Simulation summary

[r²SCAN ΔSCF on r²SCAN+rVV10 geometries] AlN(0001) with NH2 (θ = 3/4) and NH3 (θ = 1/4) coadsorbed on separate top-layer Al atoms, surface N atom (bonded to 2 H and Al, and to Al of the adsorbate; accepting an H bond from N, donating 2 H bonds to N; 0.1 Å above the adsorbate-free surface's top heavy atom) beside intact adsorbed AlEt3, adsorbed at an areal density of 1.00/nm² (remark: its lab check passed, but had no case like this; the slab has an unscreened polarization field): ΔBE_final(N 1s) vs. substrate peak = 0.59 eV
[GGA-PBEsol] diffusion of the pair of substitutional Si and a vacancy on Al sites along the Σ3 (111)[1-10] symmetric tilt grain boundary in CsCl-type RhAl (remark: not checked against measurements): defect segregation energy, E_seg, from the RhAl bulk to the boundary (negative for attraction) = -1.38 eV
[ωB97X-D3(BJ)] gas-phase proton-transfer ligand exchange between Si(CH3)3(N(CH3)2) and CH3CH2OH forming Si(CH3)3(OCH2CH3) + HN(CH3)2: length of the reacting Si–N bond in the first reactant = 1.74 Å, first-reactant Mayer bond order for the Si–N bond that undergoes reaction = 1.07, atomic charge of Si in the first reactant from Hirshfeld population analysis = 0.41 e, R_H–O (reacting bond in reactant 2) = 0.96 Å, second-reactant Mayer bond order for the H–O bond that undergoes reaction = 0.98
[r²SCAN+rVV10//rev-vdW-DF2] reaction Rh(acac)(cod)* → Rh(cyclo[CH2CH2CHCHCH2CHCHCH])(acac)* + H* on Rh(211) precovered with 5.6 Al per nm², 1.78 nm² cell, acac: acetylacetonate, cod: 1,5-cyclooctadiene (remark: the same calculation in rev-vdW-DF2 missed its lab check on clean surfaces' barriers; the clean surface was searched harder than the layer; the slab's lower magnetic state isn't used; it binds differently on the clean surface): coverage-induced shift of the transition-state energy from its clean-surface value, both relative to the gas phase = 1.23 eV
[r²SCAN+rVV10//rev-vdW-DF2] reaction 5 Ta(CH3)3Cl2(g) + 25/3 NH3(g) → Ta5N6(s) + 7/6 N2(g) + 15 CH4(g) + 10 HCl(g) (remark: this method missed its lab check, putting depositions too far uphill): electronic energy change of the reaction, ΔE = -10.72 eV, reaction free energy at 200 °C with each gas at 1 bar = -17.74 eV, reaction free energy at 300 °C with each gas at 1 bar = -18.92 eV, reaction free energy at 400 °C with each gas at 1 bar = -20.09 eV
[r2SCAN meta-GGA] titanium disilicide (TiSi2) in Fddd, single additional Mg atom, on a Si site, having kicked out the Si atom: magnetic moment on the Mg atom = 0 μ_B, defect relaxation volume = 25.9 Å³, minimum Mg-Si distance = 2.54 Å, minimum Mg-Ti distance = 2.58 Å
[optB86b-vdW] antiparallel heterobilayer of MgCl2 (top) and PtSe2 (bottom) at the halfway point of the slide from AbC AcB to AbC BaC, stacking written from the bottom layer up, anion sites capitalized, lattice mismatch fully accommodated by strain (remark: not checked against measurements): dipole potential step (upper vacuum relative to lower vacuum) = 172.5 mV
[B3LYP-D4/C-PCM with no outer waters] aqueous [Ba(C2H5O7P2)(H2O)6]⁻ ion, distorted dodecahedral, singlet, ligand bound by 2 phosphoryl O, protonated at alcohol O and phosphoryl O; ligand, in any protonation state: 1-hydroxyethane-1,1-diphosphonate: max. harmonic vib. freq. = 3851 cm-1
[optB88-vdW//rev-vdW-DF2] Ir(CH2CHCH2)3 on Ir(211) with 2.2 preadsorbed CH2CHCH2 per nm², supercell area of 1.82 nm² (remark: the same calculation in rev-vdW-DF2 missed its lab check on clean surfaces): surface binding energy of the adsorbate, E_b (negative if bound) = -2.48 eV, ΔΔE_ads vs. clean surface (positive = weaker binding) = 2.84 eV
[transition-state theory with Eckart tunneling on ωB97M-V//ωB97X-D3(BJ)] gas-phase proton-transfer reaction Ta(OH)I4 + H2O → Ta(OH)2I3 + HI (remark: this method missed its lab check on rates): log10 k at 100 °C (high-pressure limit, k in cm³ molecule⁻¹ s⁻¹) = -14.7, log10 k at 200 °C (high-pressure limit, k in cm³ molecule⁻¹ s⁻¹) = -14.5, log10 k at 300 °C (high-pressure limit, k in cm³ molecule⁻¹ s⁻¹) = -14.4, log10 k at 400 °C (high-pressure limit, k in cm³ molecule⁻¹ s⁻¹) = -14.3
[r2SCAN meta-GGA] Si2N2O in Cmc21, Bi on Si's site, in its lowest form at each charge (remark: the supercell may bias an open shell's anisotropy; not checked against measurements): minimum principal component of the elastic dipole tensor for q = 0 (positive = expansive) = 6.6 eV, P_2 (q = 0), elastic dipole tensor eigenvalue with P_1 ≤ P_2 ≤ P_3 (positive for expansion) = 9.9 eV, elastic dipole tensor, max. principal value (q = 0, > 0 for expansion) = 21.5 eV
[r2SCAN meta-GGA] rock salt GaN with Li on 4.17% of the cation sites and Ti on 8.33% of the cation sites, stress-free, one quasi-random Ga42Ti4Li2N48 cell (remark: not checked against measurements): a-axis lattice constant = 4.226 Å
[r²SCAN+rVV10] single germanium adatom on the (111) surface of TiN with a full monolayer of oxygen where the next nitrogen layer would be (remark: an idealized termination): minimum adatom–O distance in the ground-state adsorption geometry = 1.99 Å, elevation above the unadsorbed surface's outermost atom at the energetically lowest site = 1.38 Å, q_Bader at the most stable adsorption site = 1.38 e, Hirshfeld spin moment (absolute value) of the adsorbed atom at its global-minimum adsorption site = 0.00 μ_B
[binary-encounter-Bethe (BEB) theory on Hartree-Fock orbitals with an ωB97M-V threshold] gaseous TeMe(NHMe), name: methyl(methylamido)tellurium (remark: this method missed its lab check): σ_max (total electron-impact ionization) = 13.3 Å²
[GGA-PBEsol] perovskite BaTiO3:Sr,Zr (4 Sr_Ba + 4 Zr_Ti per 8 f.u.), single SQS, zero stress, space group P1, pseudocubic axes with a ≤ b ≤ c (remark: the same calculation in PBEsol on the r2SCAN+rVV10 structure missed its lab check): optical dielectric constant ε_opt (E ∥ a) = 5.30, ion-clamped dielectric constant along b = 5.28, ε_∞ (E ∥ c) = 5.23
[HSE06 on r²SCAN geometries] amorphous In-Zn mixed oxide with a molar In-to-Zn ratio of 1:3, In atom (bonded to 5 O at 2.10 to 2.12 Å), no defects, quench #5 (remark: such values missed their lab check, which had only other elements; a learned potential made the glass): indium-115 quadrupolar coupling C_Q = 185 MHz
[RPBE on r²SCAN geometries] tungsten semicarbide (W2C) in P-31m, migration of the Au interstitial (remark: not checked against measurements): barrier to migration parallel to the (001) plane = 1.36 eV, migration energy for three-dimensional diffusion = 2.48 eV, highest saddle-point energy along the Au diffusion path relative to bulk Au = 7.41 eV
[LAK on r²SCAN geometries] amorphous In-Ga mixed oxide with a molar In-to-Ga ratio of 1:2, O atom (bonded to 1 In and 2 Ga; to 2 In and 2 Ga without the defect; 2.96 Å from the defect) at an O vacancy holding one H (charge -1; as H on metal; the missing O was bonded to 3 Ga; nearest metals Ga at 1.6 Å, Ga at 2.1 Å, Ga at 2.9 Å, In at 3.1 Å and In at 3.4 Å) (remark: such values missed their lab check; a learned potential made the glass; metals trap two of the electrons, and in HSE06 such forms are almost never as stable as charge +1; includes a lasting rearrangement of the glass): C_Q(¹⁷O) = 5.78 MHz
[r²SCAN ΔSCF on r²SCAN+rVV10 geometries] silanol-terminated SiO2 (α-cristobalite, (101) face) with 4.9 single ≡Si–OH sites per nm², O atom (in C10H10LaO3; bonded to O and C; one of 2 alike) of the adsorbed product of the step O-La(C5H5)2* + O3 → O-La(C5H5)(C5H5O3)* (earlier: LaCp3 binds at O-H and loses Cp as CpH), adsorbed at an areal density of 0.61/nm² (remark: not checked against measurements; the product may have lower forms; less sure, as electrons probably drifted into a level that the hole pulls down): O 1s BE shift (reference: O attached to O in O3 vapor) = -3.28 eV, final-state contribution to the O 1s core-level shift relative to O bonded to O in gas-phase O3 = -1.80 eV
[rev-vdW-DF2] β-Si3N4(0001) with 6.0 NH2 and 6.0 NH per nm², band of the antisymmetric N-H stretch of weakly hydrogen-bonded NH2 bonded to Si (3 modes per cell) at the reacting site before the step N-H* + RuCp2 → N-Ru(C5H5)* + CpH, 1.5 nm² cell (remark: not checked against measurements): IR intensity per cell from the dynamic dipole normal to the surface = 11 km/mol
[r²SCAN ΔSCF] amorphous In-Zn mixed oxide with a molar In-to-Zn ratio of 2:1, O atom (neighbours In at 2.12 Å (which has 5 O), In at 2.13 Å (5 O), In at 2.42 Å (5 O), In at 2.49 Å (6 O); 2.44 Å from the defect) at an O vacancy (charge +2; the missing O was bonded to 4 In; nearest metals In at 2.4 Å, In at 2.4 Å, In at 2.7 Å, In at 2.9 Å and Zn at 3.6 Å) (remark: not checked against measurements; a learned potential made the glass; without the cell's charged background, about 0.2 eV higher per unit of positive charge): O 1s core-level shift (CLS) from the mean O binding energy in the pristine film = 0.05 eV
[transition-state theory with Eckart tunneling on ωB97M-V//ωB97X-D3(BJ)] gas-phase proton-transfer reaction TaBr5 + PH3 → Ta(PH2)Br4 + HBr (remark: this method missed its lab check on rates): high-pressure-limit log₁₀(reaction efficiency per collision) at 100 °C = -16.8, high-pressure-limit log₁₀(reaction efficiency per collision) at 200 °C = -14.2, high-pressure-limit log₁₀(reaction efficiency per collision) at 300 °C = -12.4, high-pressure-limit log₁₀(reaction efficiency per collision) at 400 °C = -11.2
[G0W0@ωB97X-D3(BJ)//ωB97X-D3(BJ)] gaseous CFCl2I, name: dichlorofluoroiodomethane: E_B of occupied level 7 (numbered from the HOMO, degenerate levels grouped) = 17.6 eV, E_B of occupied level 8 (numbered from the HOMO, degenerate levels grouped) = 18.1 eV
[HISS] O vacancy near the interface in HfO2/SiO2/Si(001), 3.6 Å into amorphous HfO2 from interface 3 (the second SiO2/HfO2 interface), site bonded to 3 Hf (remark: one site in one model; a metastable level in HSE06; the same calculation in HSE06 missed its lab check): defect level (+1/0) above E_V of silicon = 0.69 eV
[r2SCAN meta-GGA] ruthenium aluminide (RuAl) in Pm-3m, C_i–C_i defect pair, CsCl prototype, 108-site supercell, pair distance 3.06 Å, 2 common host neighbours, both C coordinated by 2 Al and 4 Ru: excess relaxation volume of the pair over the two separated defects combined = 0.3 Å³, maximum displacement d_max of the host atoms = 0.44 Å, q_Bader(C) = -1.52 e, minimum C-Al distance = 1.93 Å
[rev-vdW-DF2] the reaction MoCp2Cl2* + Zn* → MoCp2Cl* + ZnCl* on Mo(110) (remark: the barrier may be far too high, as the path may not begin at the reactant's lowest pose; DFT didn't follow the whole path): TS Mo···Cl distance (bond cleavage) = 2.44 Å, forming Cl-Zn bond distance at the TS = 4.08 Å, ν_imag of the transition state (magnitude, slab frozen) = 49 cm-1, net Bader charge on the adsorbate in the activated complex = -1.16 e, change in forward activation energy on including zero-point energy = 0.03 eV
[r²SCAN+rVV10//rev-vdW-DF2] reaction ZrBr4(g) + 13/6 [AlCl3]2(g) + 13/2 H2(g) → ZrAl3(s) + 4/3 AlBr3(g) + 13 HCl(g) (remark: this method missed its lab check, putting depositions too far uphill): electronic energy change of the reaction, ΔE = 16.25 eV, reaction free energy at 200 °C with each gas at 1 bar = 12.90 eV, reaction free energy at 300 °C with each gas at 1 bar = 12.22 eV, reaction free energy at 400 °C with each gas at 1 bar = 11.55 eV
[r²SCAN on HSE06 geometries] C in Fd-3m, Ge on C's site next to S on C's site, charge -1, spin 1/2, about Cs symmetry, nucleus: C with 4 C at 1.51 to 1.55 Å, 5.3 Å from the atom with the most spin, mean of 2 alike: N↑ − N↓ in the atom's Voronoi cell = 0.011 electrons
[DD-RSH-CAM] zinc-blende GaSb in F-43m, Cd on Ga's site (remark: this method missed its lab check): highest stable charge q = 0.00 e, minimum stable charge state = -1 e
[r²SCAN ΔSCF] monoclinic zirconium oxide, pair made of a Si dopant on a Zr site and an Y dopant on a Zr site (Si_Zr–Y_Zr), charge -1, atom: Y with 7 O at 2.14 to 2.39 Å, part of the defect (remark: such values missed their lab check, which had only other elements): Y 3d BE shift referenced to the yttrium-on-zirconium defect with charge -1 = 0.43 eV, initial-state term of ΔE_B(Y 3d) (reference: Y on the Zr site, defect charge -1) = 0.43 eV, final-state relaxation contribution to the Y 3d BE shift (reference: Y on the Zr sublattice at charge -1) = 0.00 eV
[HSE06 ΔSCF on r²SCAN geometries] diamond-cubic germanium in Fd-3m, pair made of a substitutional Al dopant and a substitutional Sb dopant (Al_Ge–Sb_Ge), at the measured lattice, charge 0, atom: Al with 3 Ge at 2.43 Å and 1 Sb at 2.63 Å, part of the defect (remark: such values missed their lab check, which had only other elements; one k-point can split like atoms by about 0.3 eV): Al 2p BE shift referenced to the aluminum-on-germanium defect with charge -1 = 0.46 eV
[r2SCAN meta-GGA] a-InGaZnO (In:Ga:Zn = 1:4:1), O atom (bonded to 1 In and 2 Ga; 2.95 Å from the defect) at an O vacancy holding one H (charge -1; as H on metal; the missing O was bonded to 1 In, 1 Ga and 1 Zn; nearest metals Ga at 1.5 Å, In at 1.8 Å, Zn at 2.3 Å, In at 3.4 Å and Ga at 3.6 Å) (remark: such values missed their lab check; a learned potential made the glass; metals trap two of the electrons, and in HSE06 such forms are almost never as stable as charge +1): C_Q(¹⁷O) = 4.85 MHz, electric-field-gradient (EFG) asymmetry η = 0.20